1. a-GaZnO (Ga:Zn = 5:1), Ga atom (with a share of the trapped electrons; neighbours O at 1.90, 1.93 and 1.95 Å; nearest metal Ga at 2.41 Å; 3.92 Å from the defect) at interstitial H (charge -1; as a hydroxyl; nearest metals Zn at 2.5 Å, Ga at 2.5 Å, Ga at 2.6 Å, Ga at 2.6 Å and Ga at 2.8 Å): r2SCAN (remark: such values missed their lab check; a learned potential made the glass; metals trap two of the electrons) ⁷¹Ga NMR quadrupolar coupling parameter C_Q -28.7 MHz, quadrupolar asymmetry parameter η_Q 0.27
2. a-In–Ga–Zn–O with cation ratio In:Ga:Zn = 1:4:1, Ga atom (bonded to 5 O; to 4 O without the defect; 3.71 Å from the defect) at an O vacancy holding one H (charge -1; as H on metal; the missing O was bonded to 2 Ga; nearest metals Ga at 1.9 Å, Ga at 2.3 Å, Zn at 2.6 Å, Ga at 2.9 Å and Zn at 3.0 Å): LAK on r2SCAN geometries (remark: such values missed their lab check; a learned potential made the glass; metals trap two of the electrons, and in HSE06 such forms are almost never as stable as charge +1) ⁷¹Ga NMR quadrupolar coupling parameter C_Q 15.3 MHz